a-SiO2 with OH (reconstructed) + 1.4 HCl nm⁻², recoil ejection of SiCl(OH) from the surface, SiCl(OH) recoiling as a unit along the outward normal, bound to the surface by 2 Si–O bonds, its Si initially 2.65 Å below the uppermost atom, 1.45 nm² supercell at 0 K
functional: DFT (r2SCAN)
remark: not checked against measurements; a learned potential made the glass
ΔE for removal of neutral SiCl(OH) to infinity (all atoms frozen): 11.14 eV

O_i near Al2O3/Ga-terminated GaAs(001), 6.2 Å into the amorphous Al2O3 from interface 1, the upper cation-terminated (001) face of GaAs against Al2O3, bonded to 1 Al + 1 O at charge 0, bonded to 3 Al at charge -2, Fermi level at the VBM of GaAs, against O2 molecules
functional: HISS
remark: one site in one model; the defect moves or rebonds away from this site; not converged with the cell's size; its depth differs with its charge; not checked against measurements
ΔEf, charge state -2: 0.09 eV

hydroxylated anatase TiO2(001), with 4.7 terminal OH per nm², reaction O-H* + Ti(C5Me5)(OMe)3 → O-Ti(OMe)3* + C5Me5H (first ligand exchange), 1.28 nm² cell
functional: rev-vdW-DF2//r²SCAN+rVV10
remark: r2SCAN+rVV10 missed its lab check on barriers; a barrierless path may exist; a lower path may exist
activation energy with respect to the adsorbed reactant: 1.40 eV
apparent barrier referenced to separated reactants: 0.19 eV
backward barrier from the adsorbed products: 0.57 eV
overall kinetic barrier for reaction and desorption (largest cumulative climb between any state and a later one): 1.40 eV

an O vacancy near the interface of HfO2/SiO2 on Si(001), 2.8 Å into the amorphous HfO2 from interface 3, the second interface of SiO2 with HfO2, at a site bonded to 4 Hf
functional: HISS
remark: one site in one model; a metastable level in HSE06; a nearby site is lower; a lower state of another sort isn't counted; the same calculation in HSE06 missed its lab check
trap energy ET − EV for the +1/0 transition, referenced to the Si valence band: 0.51 eV